Calculated properties

ScHf₅N₆ (space group C2/m), neutral nitrogen-site vacancy, N-rich
functional: DFT-r2SCAN
E_form: 3.73 eV

MgAgSb (space group F-43m)
functional: r2SCANh
E_form: -0.29 eV per atom

Cu₃Pd₁₃S₇ (space group R3m)
functional: DFT-r2SCAN
atomic volume: 15.4 Å^3/atom

NiRh3Cd2 (space group R-3m), (01-12) surface, no spin
functional: DFT-r2SCAN
γ_surf: 1.61 J m⁻²

MnFe14Si (space group Cmmm), interstitial Fe
functional: DFT-r2SCAN
remark: with one Mn atom pushed out of its site, with the framework broken
E_bind (single Fe interstitial): -3.43 eV

La₂Pt₄B(001) surface (space group C2/m)
functional: DFT-r2SCAN
E_vac − EF: 2.78 eV

Mg₈AuBe₇Si₁₆P₃₂ (space group I4̄)
functional: DFT-r2SCAN
density: 2.59 g cm⁻³
energy above the convex hull of competing phases: 60 meV per atom
atomization energy per atom: 3.96 eV per atom

tetragonal Fe₂B(321) surface
functional: DFT-r2SCAN
γ_surf: 2.89 J m⁻²

PN₉S (space group P2₁/c)
functional: r2SCAN+rVV10
B0: 10 GPa

Zn₂SnSiN₄ (space group Pmn2₁)
functional: the study of doping limits (r2SCAN+rVV10, against HSE06's band edges)
upper limit of the Fermi level under n-type doping, measured down from the CBM: 0.175 eV
p-type doping limit above the VBM: 0.81 eV

Mg₁₅SnTe₈S₈ (space group C2)
functional: DD-RSH-CAM with spin-orbit coupling
calculated Eg: 2.66 eV

LiBaN (space group P42/mmc)
functional: DFT-HSE06
calculated Eg: 0.30 eV